r²SCAN+rVV10 run on hydroxylated α-cristobalite SiO2(101) surface with a single-silanol density of 4.9 OH/nm², etch step (*O)3Si(OH) + HF(g) + H2O(g) → (*O)3SiF + H2O(g) + H2O(g) (HF replacing OH, with H2O as the proton's relay), surface area of 1.63 nm² per cell finished: length of the new Si-F bond in the product = 1.57 Å
r²SCAN+rVV10 run on non-crystalline Si3N4 with surface concentrations [NH2] = 4.3 nm⁻² and [NH] = 4.3 nm⁻², etch step (*N)2SiF2 + HF(g) + NH3(g) → (*N)SiF3 + *NH + NH3(g) (HF breaking the Si-N back bond, with NH3 as the proton's relay; once the site has reacted with 1 HF), attack on the 1.75 Å bond of the Si with pre-reaction bonds to F (1.59, 1.61 Å) and N (1.73, 1.75 Å), in a cell of 1.16 nm² (remark: its edge-sharing tetrahedra may be unusually reactive; one patch of a glass that a learned potential made; one site of one small amorphous model; the surface is metastable, as it has a lower form) finished: length of the new Si-F bond in the product = 1.61 Å, length of the new N-H bond in the product = 1.02 Å
r²SCAN+rVV10 run on hydrogen-passivated Si(100)-2×1 surface with one hydrogen atom on each dimer atom, etch step (*Si)2(*SiH)Si(OCH3) + HF(g) → (*Si)2SiF(OCH3) + *SiH2 (HF breaking the Si-Si dimer bond), simulation cell of 1.18 nm² finished: length of the new Si-F bond in the product = 1.61 Å, length of the new Si-H bond in the product = 1.48 Å
r²SCAN+rVV10 run on Si0.5Ge0.5(100) with each Si–Ge dimer capped by OH at Si and H at Ge, alternating sides along the row, etch step (*Ge)(*GeH)(*Si)Si(OH) + HF(g) + H2O(g) → (*GeH)(*Si)SiF(OH) + *GeH + H2O(g) (HF breaking the Si-Ge back bond, with H2O as the proton's relay), initial d(Si–O) = 1.66 Å, d(Si–Si) = 2.36 Å, d(Si–Ge) = 2.39 and 2.47 Å at the reacting Si, 2.39 Å bond cleaved, 1.22 nm² supercell (remark: one random arrangement of the alloy) finished: length of the new Si-F bond in the product = 1.61 Å, length of the new Ge-H bond in the product = 1.54 Å